Formula & Functional & Remark & Result \\
\hline
tetragonal Cu$_{2}$WS$_{4}$(001)/orthorhombic MgGeN$_{2}$(010) interface & r²SCAN+rVV10 & - & ideal work of separation 0.47 J/m²; minimum distance across the interface d$_{min}$ 2.64 Å; dipole-induced potential shift at the interface -0.49 eV \\
Fm-3m ZrO2(111) on Cmcm CaSO4(100) & r²SCAN+rVV10 & - & ideal work of separation 0.86 J/m²; minimum distance across the interface d$_{min}$ 2.18 Å; dipole-induced potential shift at the interface -0.06 eV \\
cubic InAs(110)/chalcopyrite AgAlTe$_{2}$(110) interface, coincidence cell 2 & r²SCAN+rVV10 & - & work of separation W$_{sep}$ 0.48 J/m²; closest atomic contact across the interface 2.45 Å; dipole-induced energy shift at the interface -0.03 eV \\
Ir(001) on LaAlO3(11−20) (rhombohedral perovskite structure) & r²SCAN+rVV10 & this method failed a lab check: a work of adhesion's change between two substrates & ideal work of separation 1.77 J/m²; W$_{adh}$ (upper limit 2 × metal surface energy) 1.77 J/m²; Young contact angle θ$_{Y}$ 120 deg \\
Cmcm VB(010) on P63/mmc TiSe(10-10) & r²SCAN+rVV10 & - & ideal work of separation 3.22 J/m²; minimum distance across the interface d$_{min}$ 2.36 Å; work function of VB minus that of TiSe -0.14 eV \\
cubic BAs(110)/monoclinic La$_{2}$SiO$_{5}$(010) interface & r²SCAN+rVV10 & - & ideal work of separation 0.58 J/m²; minimum distance across the interface d$_{min}$ 1.41 Å; dipole-induced potential shift at the interface 0.83 eV \\
cubic CdSe(100)/tetragonal CdSnAs$_{2}$(100) interface, coincidence cell 3 & r²SCAN+rVV10 & - & work of separation W$_{sep}$ 1.21 J/m²; closest atomic contact across the interface 2.58 Å; dipole-induced energy shift at the interface 0.17 eV \\
Tl(0001) on N-ended TaN(10−12) (tungsten carbide structure) & r²SCAN+rVV10 & - & ideal work of separation 0.95 J/m²; W$_{adh}$ (upper limit 2 × metal surface energy) 0.94 J/m²; Young contact angle θ$_{Y}$ 0 deg; separation between the metal and substrate slabs 2.09 Å \\
orthorhombic V$_{2}$C(010)/orthorhombic Si$_{2}$N$_{2}$O(010) interface & r²SCAN+rVV10 & this method failed a lab check: work of separation & ideal work of separation 3.83 J/m² \\
P21/c HfO2(10-1) on P63mc ZnO(10-10) & r²SCAN+rVV10 & - & ideal work of separation 1.83 J/m²; minimum distance across the interface d$_{min}$ 1.98 Å; dipole-induced potential shift at the interface 0.41 eV \\
hexagonal Tc(10$\bar{1}$1)/orthorhombic YF$_{3}$(010) interface & r²SCAN+rVV10 & this method failed a lab check: work of separation & ideal work of separation 0.71 J/m² \\
Cu(111) deposited on rhombohedral perovskite-structured LaAlO$_{3}$(11$\bar{2}$0) & r²SCAN+rVV10 & this method failed a lab check: a work of adhesion's change between two substrates & ideal work of separation 1.10 J/m²; W$_{adh}$ (upper limit 2 × metal surface energy) 1.10 J/m²; Young contact angle θ$_{Y}$ 114 deg \\